{"formula": "Nb₆VPd", "sg": "I4/mmm, No. 139", "case": "(100) slab, 6.9 Å thick", "xc": "PBEsol", "density of states within about 0.2 eV of the Fermi energy [states/eV per atom]": 1.234}
{"formula": "Mg3Pd", "sg": "P63/mmc", "xc": "PBEsol", "density of states within about 0.2 eV of the Fermi energy [states/eV per atom]": 0.450}
{"formula": "CaInN", "sg": "P4/nmm, No. 129", "case": "(100) slab, 10.9 Å thick", "xc": "optB88-vdW", "density of states within about 0.2 eV of the Fermi energy [states/eV per atom]": 0.162}
{"formula": "Y₆FeSn₂", "sg": "P-62m, No. 189", "case": "(10-10) slab, 7.0 Å thick", "xc": "r²SCAN", "density of states within about 0.2 eV of the Fermi energy [states/eV per atom]": 0.763, "degree of spin polarisation around E_F [%]": 7.45, "largest local magnetic moment (spin contribution) [μB]": 2.405}
{"formula": "PdNi₂Zn₃", "sg": "P4/mmm, No. 123", "xc": "WC", "density of states within about 0.2 eV of the Fermi energy [states/eV per atom]": 0.332}
{"formula": "SrPd₄Bi₂", "case": "(001)-oriented slab, approximately 11 Å thick, indexed in the ordered unit cell, with Sb on the outermost Bi sites", "xc": "HSE03", "density of states within about 0.2 eV of the Fermi energy [states/eV per atom]": 0.464}
{"formula": "AgCu₂", "sg": "P3₁12, No. 151", "case": "(11-20) slab, 8.4 Å thick", "xc": "r²SCAN", "density of states within about 0.2 eV of the Fermi energy [states/eV per atom]": 0.272}
{"formula": "Rh₃Ga", "sg": "I4/mmm, No. 139", "xc": "rMS-RPBEl", "density of states within about 0.2 eV of the Fermi energy [states/eV per atom]": 0.644, "average Fermi velocity [10⁵ m/s]": 2.571}